- PI3·H2O [Cm]: optB86b-vdW volume 26.0 Å³/atom
- CuAuF7 [Imma]: GGA-PBE volume 16.3 Å³/atom